Calculated properties

Crystal & Case & Theory & Remark & 1/κ$_{defective}$ − 1/κ$_{pristine}$ at 300 K [m K/kW] \\
\hline
beta-Si$_3$N$_4$ & Na at the Si position (NaSi), charge state -3, free-carrier scattering neglected, defect concentration 1 × 10²⁰ cm⁻³, directionally averaged & HSE06 (partly with r2SCAN force constants) + T-matrix and Boltzmann transport & the same calculation in r2SCAN missed its lab check on dopants that give free carriers; the defect's scattering is probably a little low; this method makes the pure crystal's conductivity far too high & 10 \\